DFT results

## K2Cu2GeSe4 in Ibam, (110) surface
HSE06, as a correction to r2SCAN+rVV10 results
remark: about 0.5 eV more on a face of like energy
ionisation energy calculated with HSE06: 4.52 eV
EA (HSE06, most stable surface): 2.79 eV